Calculated properties

tetragonal Mo₂Ag₂CoAl₃ intermetallic [P4mm] by HSE06 -> net magnetization 0.40 Bohr magnetons per atom
orthorhombic MnFe₃Pd₃Ni intermetallic [Pmm2] by PBEsol -> net magnetization 1.71 Bohr magnetons per atom